monocation [IrCl2(H2O)4]⁺ in water solution, geometry: octahedral, multiplicity: 1 / ωB97M-V/SMD//B3LYP-D4 with no outer waters / min. Ir-Cl Wiberg bond order (WBO) 0.47 / greatest Wiberg index W(Ir–Cl) 0.48 / Wiberg bond order between Ir and coordinated water 0.38
aqueous [IrCl5(H2O)]⁻, octahedral, doublet / ωB97M-V/SMD//B3LYP-D4 with no outer waters / min. Ir-Cl Wiberg bond order (WBO) 0.57 / greatest Wiberg index W(Ir–Cl) 0.62 / Wiberg bond order between Ir and coordinated water 0.28